compound, space group, case, method, remark, result
ordered Hg0.2Zn0.8S0.4Te0.6(010) surface, Cm, film thickness 6.2 Å, DFT-PBEsol, -, surface energy 0.3 J/m2
GeO, Pca2_1, "hydrogen-for-oxygen substitution (HO), 1 in every 16 substituted", rVV10, -, net spin moment of the cell 1 μB; largest spin moment on one atom 0.121 μB
Sn3Ge7Si2, Cm, "neutral vacant tin site (VSn) (site 2 of 3), 36-site supercell, all Δμ = 0 relative to the elemental phases", DFT-r2SCAN, -, defect formation energy 2.6 eV
Zr2TiTe6, -, "neutral Zr-on-Te antisite (next to 2 Ti and 1 Zr) in a sheet, 27-atom cell", DFT-PBEsol, -, density of states within about 0.4 eV of the Fermi level 0.608 states/eV per atom
Sn5Se5S(100) surface, C2/m, film thickness 6.1 Å, HSE12s, -, density of states within about 0.2 eV of the Fermi level 0.276 states/eV per atom
Sn2GeSi9, P1, "neutral Ge-on-Si antisite (site 6 of 9), 24-atom cell, from the pure elements", DFT-HSE06, doubtful: it includes the strain energy of another functional's geometry, defect formation energy 0.0 eV
Sc-Pd-Ag compound Sc4Pd5Ag, P4/mmm, "(110) face, film thickness 7.0 Å", DFT-r2SCAN, -, calculated band gap 0.0 eV
SrSn2Se3, Pmc21, "(010) surface, 11.0 Å film", DFT-r2SCAN, -, electron affinity 3.6 eV
strontium yttrium telluride (Sr4YTe5), I4/m, "(110) face, film thickness 14.5 Å", PET-OMAD-S (machine-learned potential), -, surface energy 0.5 J/m2
ordered Hf2.5Zr0.5O, C2, -, DFT-r2SCAN, -, density 12.30 g/cm³; mean distance to the nearest neighbour 2.237 Å; lattice constant a 9.680 Å; lattice constant b 5.553 Å; lattice constant c 5.103 Å; β of the conventional cell 90.31 °
Pd-Cu-Sn compound Pd4CuSn, C2/m, "(010) face, film thickness 8.6 Å", DFT-PBEsol, -, density of states within about 0.2 eV of the Fermi level 0.454 states/eV per atom
ordered Sr2Si0.5Ge0.5F8, C2/m, -, PBEsol+D3, doubtful: it includes the strain energy of another functional's geometry, energy of mixing from Sr2SiF8 and Sr2GeF8 in the C2/m structure 1.890 meV/atom